NiGeO$_3$ in R$\bar{3}$ was studied in MACE-MPA-0 (machine-learned potential), where its volume equals 10 Å³/atom. Within DFT (r2SCAN), Au$_2$KCs$_3$AsP in Pm (under biaxial strain of +1% in the (001) plane) is found to have a longest distance from Au to its first shell of neighbours of 2.511 Å and a strain normal to the (001) plane of -1.151 %. Within hybrid DFT (HSE06), ZrCaGeO$_5$ in C2/c is found to have a density of 4.377 g/cm³, a mean distance to the nearest neighbour of 1.879 Å, a lattice constant a of 6.882 Å, a lattice constant b of 9.130 Å, a lattice constant c of 7.478 Å and a β of the conventional cell of 113.5 °. ordered K0.75Rb0.25TlS in P3m1 was studied in DFT (PBEsol), where its formation energy equals -0.7 eV/atom. Within DFT (LDA), Hg$_3$PbS$_4$ in I$\bar{4}$2m is found to have a hole mass (harmonic mean over directions) of 1.150 m_e. Fr2BaSrF6 in Fm-3m (+2% biaxial strain in the (111) plane) was studied in HISS, where its theoretical band gap equals 8.3 eV. Within r2SCAN+D3(BJ), TaNbS$_3$Te in P3m1 is found to have a formation energy of -1.0 eV/atom. Within HSE12s, Sn$_3$S$_2$Se$_4$ in P$\bar{3}$m1 (in the Zr$_3$S$_2$Se$_4$ lattice) is found to have a theoretical smallest direct gap of 1.606 eV. PdTeO$_3$ in P2$_1$/m (under biaxial strain of -0.5% in the (001) plane) was studied in r2SCAN+rVV10 (remark: without LO-TO splitting), where its highest zone-center phonon equals 700 cm-1. Sr$_3$NF$_3$ in P2$_1$/m was studied in PBEsol+D3 (remark: doubtful), where its hole mass (harmonic mean over directions) equals 4.610 m_e. Sr$_6$AsN in C2/m (uniaxially strained by -2% along [100]) was studied in DFT (PBEsol), where its volume equals 38 Å³/atom. Within hybrid DFT (HSE06), W$_5$TiSb$_2$ in P$\bar{4}$m2 (remark: without LO-TO splitting) is found to have a highest zone-center phonon of 317 cm-1. PbMgC2O6 in R-3 was studied in HISS, where its elastic Debye temperature equals 410.4 K. Ni$_3$W in Pm$\bar{3}$n was studied in DFT (PBEsol), where its bulk modulus equals 270 GPa. ZnMgO$_2$ in P$\bar{6}$m2 (under biaxial strain of +1% in the (10$\bar{1}$0) plane) was studied in DFT (LDA), where its energy relative to the unstrained cell equals 1.119 meV/atom and its mean in-plane stress, positive in tension equals 1.777 GPa. titanium dioxide in R3m was studied in rVV10, where its lowest optical phonon at the zone centre (negative if imaginary) equals -278.7 cm⁻¹.